Computed values

| crystal | case | method | remark | ΔE_seg of the lowest-energy segregation site vs. the most stable bulk Ru site (negative = favourable) [eV] |
|---|---|---|---|---|
| O at the (11-22)[1-100] symmetric tilt boundary in hexagonal close-packed Ru | 1.06 solute atoms per nm² | DFT-r2SCAN | this method missed its lab check | -0.67 |